First-principles data

crystal  space group  case  method  remark  result
hexagonal Si$_{2}$Ta  No. 180  Co at the Ta position (Co$_\text{Ta}$)  PBEsol on r2SCAN geometries  not checked against measurements  solution energy of Co relative to bulk Co and bulk Ta 1.88 eV
amorphous InGaZnO$_{4}$ cooled from the melt at 3 K/ps  -  O atom (bonded to 1 Ga and 2 Zn; 2.77 Å from the defect) at interstitial H (charge -1; as a hydroxyl; nearest metals Ga at 2.2 Å, In at 2.5 Å, Zn at 2.6 Å, Ga at 2.7 Å and Ga at 2.8 Å)  DFT-r2SCAN  not checked against measurements; a learned potential made the glass; it may ionize in a larger cell; metals trap two of the electrons, and in HSE06 such forms are almost never as stable as charge +1; includes a lasting rearrangement of the glass; without the cell's charged background, about 0.2 eV higher per unit of positive charge; with the core hole its sign may differ  initial-state O 1s core-level binding energy shift relative to the O average in the defect-free film -0.33 eV; initial-state chemical shift of the O 1s XPS binding energy from the same atom's defect-free value 0.10 eV
Ru(0001) with O adatoms occupying one in four hcp hollows in a (2×2) array  -  reaction Ru(dmbd)(CO)3 → Ru(dmbd)(CO)2* + CO* (dissociative adsorption; dmbd = 2,3-dimethylbutadiene), A = 1.01 nm² per surface cell  r2SCAN+rVV10  -  TS bond length of the Ru–C bond that is cleaved 2.24 Å; lower bound on the TS imaginary frequency 159 cm⁻¹
gas-phase dissociative electron attachment e⁻ + ZnEt(tBu) → Zn(tBu) + C2H5⁻  -  -  ωB97M-V//ωB97X-D3(BJ)  not checked against measurements  thermochemical threshold E$_{th}$(0 K) 2.94 eV
H interstitial near the amorphous Al$_{2}$O$_{3}$/amorphous InGaZnO$_{4}$ interface  -  5.2 Å deep in the amorphous Al$_{2}$O$_{3}$ measured from interface #2, number of bonds: 1 to O for charge +1 e, 3 to Al for charge -1 e  DFT-HSE06  one site in one model; one charge is only metastable; its depth differs with its charge; this method missed its lab check  thermodynamic charge-state transition energy (+1/-1) measured from the valence band top of amorphous InGaZnO$_{4}$ 3.88 eV; (+1/-1) charge transition level below the CBM of amorphous InGaZnO$_{4}$ -1.26 eV; thermodynamic charge-state transition energy (+1/-1) measured from the valence band top of amorphous Al$_{2}$O$_{3}$ 3.57 eV; (+1/-1) charge transition level below the CBM of amorphous Al$_{2}$O$_{3}$ 1.87 eV
hydroxylated m-HfO$_{2}$($\bar{1}$11) with 2.3 terminal and 2.3 bridging OH groups per nm²  -  band of the O-H stretch of OH bonded to Hf (3 modes per cell) at the reacting site before the step O-H* + HfI4 → O-HfI3* + HI, in-plane cell area of 1.3 nm²  r2SCAN+rVV10  -  average bond length for the stretching mode 0.961 Å; longitudinal Cartesian force constant between the bonded atoms 49.7 eV/Å²
CHNH$_{2}$/CoAl(110) with mixed Al/Co termination  -  -  rev-vdW-DF2  some starts fell apart, so it may be short-lived  net Bader charge of the adsorbate -0.56 e; work function change upon adsorption at one adsorbate per 0.91 nm² -0.85 eV; top harmonic vibrational frequency of the adsorbed species 3385 cm⁻¹
amorphous SiO$_{2}$ film surface with an areal OH density of 4.1/nm²  -  reaction O-[C4H12NSi]* + HfCl4 → O-HfCl3* + [C4H12NSi]Cl at a full inhibitor layer of bis(dimethylamino)dimethylsilane (bound by SiMe2(NMe2)2 + H* → SiC4H12N* + C2H7N; 2.1 per nm²), A = 1.45 nm² per cell  HSE06-D3(BJ)//r2SCAN+rVV10  not checked against measurements; from a constrained structure, not a true saddle; one patch of a glass that a learned potential made; the slab has a lower form  transition-state energy referenced to the reactants at infinite separation 0.35 eV; reaction barrier from the adsorbed state 1.41 eV
AlN (000$\bar{1}$) face covered with adsorbed hydrogen  -  reaction Ga(CH3)3(g) + H* → Ga(CH3)2* + CH4(g) (exchange with a surface group; the molecule's C atom bonds to the surface group's H atom, and the rest of the molecule stays on the surface) at a surface N atom, 3/4 ML H, 1.00 nm² supercell  rev-vdW-DF2//r2SCAN+rVV10  not checked against measurements  adsorption energy before reaction, E(adsorbed) − E(separated) -1.50 eV; ΔE$_{rxn}$ from the separated reactants to the separated products -0.93 eV; E$_{rxn}$ with the gaseous product still adsorbed, relative to the separated reactants -0.85 eV
the gas-phase dissociative electron attachment e⁻ + Pt(CO)2(NCMe) → Pt(CO)2⁻ + MeCN  -  NCMe: acetonitrile  B2GP-PLYP-D3(BJ)//ωB97X-D3(BJ)  not checked against measurements  thermochemical threshold E$_{th}$(0 K) -0.42 eV
clean copper (111) surface  -  reaction [C4H9S]* + Hf(NO3)4 → NO3* + [C4H9S]Hf(NO3)3 at a full inhibitor layer of butanethiol (bound by BuSH → C4H9S* + ½ H2; 6.1 per nm²), lateral cell area 1.48 nm², under 10 Pa of gas  transition-state theory on r2SCAN+rVV10  not checked against measurements; a surface atom is drawn up, over an unknown barrier; an inhibitor lifts off the surface, over an unknown barrier; from a constrained structure, not a true saddle; includes a rearrangement of the surface; the top may be a constrained point on the way into the layer; with estimated vibrations  log10 A (s⁻¹), reaction from the adsorbed state, 250 °C 13.0; log10 of the surface reaction rate constant relative to the adsorbed state, k in s⁻¹, T = 250 °C -16.5
H loss from adsorbed Si$_{3}$H$_{8}$ to give SiH$_{3}$SiHSiH$_{3}$* and H* on the Ni/Si termination of NiSi(111) in the presence of preadsorbed Si (2.6 atoms nm⁻²)  -  in-plane cell area 1.16 nm²  harmonic transition-state theory on rev-vdW-DF2  this method missed its lab check on clean surfaces' barriers  decadic logarithm of the forward rate coefficient in s⁻¹ at 200 °C 9.9; decadic logarithm of the forward rate coefficient in s⁻¹ at 300 °C 10.2; decadic logarithm of the forward rate coefficient in s⁻¹ at 400 °C 10.4; lg(k$_{rev}$/s⁻¹) at 300 °C, site-normalised, unit coverages 3.7; log10 of the probability of reaction per surface impingement from the gas at 300 °C -1.9
diamond cubic Si  Fd-3m  Bi on Si's site next to a vacancy of Si, net spin 2 μB at charge +1 and 1 μB at charge 0  DD-r2SCAN  the spin is unsure; may be a broken-symmetry spin state; such values missed their lab check  luminescence band width at 0 K for capture of an electron by the defect with charge +1 0.08 eV; 0 K emission peak width (FWHM) for capture of a VBM hole by the 0 charge state 0.04 eV
amorphous SiOCN with 11% H (modelled as Si40O40N18C10H14)  -  one Kr atom  PBE0-D3(BJ) on r2SCAN+rVV10 geometries  not checked against measurements; the glass is a bond-switching model  median E$_{a}$ for permeation (highest transition state on the easiest route through the glass vs. the free gas, n = 5 cells) 1.41 eV; activation energy for diffusion, from the most stable site to the top of the easiest path through the glass (median of 5 cells) 1.76 eV
rupture of the silicon–oxygen bond of the low-k organosilicate model compound Si(CH$_{3}$)(OH)$_{2}$-OSiH$_{3}$ by H$_{3}$PO$_{4}$ in an aqueous medium  -  3 additional explicit water molecules, 1 M etchant, associative mechanism  ωB97M-V/SMD//B3LYP-D4  this method missed its lab check; the change with temperature is unreliable  free energy of activation ΔG$_{act}$ (80 °C, max. rise from reactants or any prior minimum) 97.0 kJ mol⁻¹; log10 of the per-bond transition state theory rate in s⁻¹ at 80 °C in 1 M etchant -1.5; free energy of activation ΔG$_{act}$ (160 °C, max. rise from reactants or any prior minimum) 114.1 kJ mol⁻¹; log10 of the per-bond transition state theory rate in s⁻¹ at 160 °C in 1 M etchant -0.8
a free-standing (101) film of 5 cation layers cut from tetragonal (P42/nmc) ZrO2  -  indexed on a 3.6 × 3.6 × 5.2 Å cell, with 4 H2O taken up on each face per 45 Å² cell  r2SCAN+rVV10  not checked against measurements; sensitive to the arrangement of H  absolute vacuum-level difference between the two surfaces 0.00 eV; Δ(E$_{vac}$ − E$_{VBM}$) relative to the bare film (bulk VBM, mean of the two faces) -1.71 eV
ISF on (111) in a chemically disordered fcc Ag$_{0.917}$Zn$_{0.083}$ alloy  -  before any segregation  DFT-r2SCAN  rough  increase in separation across the fault, along the fault normal -0.03 Å
Sc4BCl6  Pbam  r2SCAN structure, axes c < a < b  DFT-PBEsol  -  areal ballistic conductance for transport normal to the (111) plane 0.239 ×10¹⁵ S/m²